Simulation summary

Compound & Symmetry & Theory & Average volume per atom [A^3/atom] \\
\hline
CuO$_{8}$Zn$_{7}$ & P4/mmm, No. 123 & SevenNet-l3i5 (machine-learned potential) & 10 \\